Formula; Symmetry; System; Theory; Remark; Result
SnIn3Pd2Au2; Pmm2, orthorhombic; -; PET-OMAD-S (machine-learned potential); -; compression modulus 96 GPa
SnZnSe2; -; sheet; PBE+D3(BJ); -; "lattice parameter a 3.994 Å; mean nearest-neighbor separation 2.564 Å; thickness between the outermost atoms 4.902 Å"
WZrN2; P-6m2, hexagonal; -; revPBE; -; calculated energy gap 0.00 eV
PtZrGe; F-43m, cubic; -; PBE; -; hole effective mass (harmonic mean over directions) 0.410 mₑ
InScSTe2; -; sheet, two layers, turned 180°, S over a deeper Te; PBE+D2; doubtful; ionization potential 4.94 eV
SbGaSe2Te; -; sheet, two layers, parallel, Se over Se; PBE+D3(BJ); doubtful; work function Φ 4.19 eV
SrCaH4; P4/nmm; 2 + 2 superlattice; PBE; -; formation energy -0.53 eV per atom
FeBr2 (iron(II) bromide); -; 2D slab, two monolayers in the same orientation, bromine above bromine; LDA; -; "density of states within about 0.2 eV of the Fermi energy 0.871 states/eV per atom; spin polarization near the Fermi level -99.99 %; largest single-site spin moment (m_max) 3.478 μ_B; adhesion energy between the two layers 0.097 J/m2"
Sb2SeTe2; -; 2D slab, bilayer, 0° twist, Se atop Sb; LDA; doubtful; ionization potential 4.72 eV
ordered SrPd2AsSb0.5P0.5; P4mm, tetragonal; 1:1 superlattice; r2SCAN; -; density of states within about 0.4 eV of the Fermi energy 0.427 states/eV per atom
WSe2 (tungsten diselenide); -; 2D slab, double layer, 180° relative rotation, Se facing a hollow of the other layer; rev-vdW-DF2; -; ionization potential 5.29 eV
Co2AgCuSn4; P2/m; -; PBE; -; formation energy 0.11 eV per atom